Simulation summary

In-Ga-Zn oxide (amorphous, 1:3:2 metal atomic ratio), O atom (bonded to 1 In and 2 Ga; 3.97 Å from the defect) at an O vacancy (charge +2; the missing O was bonded to 2 In and 2 Zn; nearest metals In at 2.0 Å, In at 2.2 Å, Zn at 2.7 Å, Zn at 3.2 Å and Zn at 3.7 Å) by DFT-r2SCAN (remark: such values missed their lab check; a learned potential made the glass) → quadrupole coupling C_Q of ¹⁷O 2.11 MHz, field-gradient asymmetry η 0.22
amorphous InGaZnO4 (cooled at 270 K/ps), O atom (bonded to 2 In and 2 Zn; 3.75 Å from the defect) at interstitial H (charge +1; as a hydroxyl; nearest metals In at 2.6 Å, In at 2.7 Å, In at 2.8 Å, Ga at 2.8 Å and Zn at 2.9 Å) by DFT-r2SCAN (remark: such values missed their lab check; a learned potential made the glass; includes a lasting rearrangement of the glass) → quadrupole coupling C_Q of ¹⁷O 4.12 MHz, field-gradient asymmetry η 0.51
In-Ga-Zn oxide (amorphous, 10:1:1 metal atomic ratio), O atom (bonded to 3 In and 1 Zn; 3.56 Å from the defect) (the higher in coupling of 2 such) at an O vacancy (charge +2; the missing O was bonded to 3 In; nearest metals In at 2.4 Å, In at 2.6 Å, In at 2.9 Å, In at 2.9 Å and Zn at 3.2 Å) by LAK on r²SCAN geometries (remark: such values missed their lab check; a learned potential made the glass) → quadrupole coupling C_Q of ¹⁷O 3.57 MHz
amorphous In-Zn oxide (In:Zn = 1:3), O atom (bonded to 2 In and 2 Zn; 3.88 Å from the defect) at interstitial H (charge +1; as a hydroxyl; nearest metals Zn at 2.3 Å, Zn at 2.4 Å, Zn at 2.5 Å, Zn at 2.6 Å and Zn at 2.7 Å) by LAK on r²SCAN geometries (remark: such values missed their lab check; a learned potential made the glass; the sign means little, as η is near 1) → quadrupole coupling C_Q of ¹⁷O 2.30 MHz
In-Ga-Zn oxide (amorphous, 2:1:3 metal atomic ratio), O atom (bonded to 2 In and 1 Ga; 3.51 Å from the defect) at an O vacancy holding one H (charge -1; as H on metal; the missing O was bonded to 1 In, 2 Ga and 1 Zn; nearest metals Ga at 1.3 Å, In at 1.7 Å, Zn at 2.7 Å, Ga at 3.1 Å and Zn at 3.3 Å) by LAK on r²SCAN geometries (remark: such values missed their lab check; a learned potential made the glass; metals trap two of the electrons, and in HSE06 such forms are almost never as stable as charge +1) → quadrupole coupling C_Q of ¹⁷O 3.87 MHz
amorphous GaZnO_x (Ga/Zn = 1/1), O atom (bonded to 1 Ga and 2 Zn; 3.38 Å from the defect) at an O vacancy holding one H (charge -1; as H on metal; the missing O was bonded to 2 Ga and 1 Zn; nearest metals Ga at 1.9 Å, Zn at 1.9 Å, Ga at 2.4 Å, Zn at 3.2 Å and Ga at 3.3 Å) by LAK on r²SCAN geometries (remark: such values missed their lab check; a learned potential made the glass; metals trap two of the electrons, and in HSE06 such forms are almost never as stable as charge +1) → quadrupole coupling C_Q of ¹⁷O 5.33 MHz
In-Ga-Zn oxide (amorphous, 5:1:6 metal atomic ratio), O atom (bonded to 4 Zn; 3.05 Å from the defect) at an O vacancy holding one H (charge -1; as H on metal; the missing O was bonded to 2 In and 2 Zn; nearest metals Zn at 1.9 Å, In at 2.1 Å, In at 2.1 Å, Zn at 2.5 Å and In at 3.2 Å) by LAK on r²SCAN geometries (remark: such values missed their lab check; a learned potential made the glass; it may ionize in a larger cell; metals trap two of the electrons, and in HSE06 such forms are almost never as stable as charge +1) → quadrupole coupling C_Q of ¹⁷O -1.47 MHz